bilayer of α-In2Se3 (fourfold side down) midway between AbBcA BcCaB and AbBcA CaAbC stacking, stacking notation starts at the bottom, capitals mark anions / rev-vdW-DF2 in Quantum ESPRESSO on VASP's geometries (remark: not checked against measurements; rough, as the gap is nearly or fully closed; a layer's own planes slip at some shifts, so it may keep its form only by symmetry; sensitive to the choice of valence shells) / energy relative to AbBcA BcCaB stacking 25.61 meV per unit cell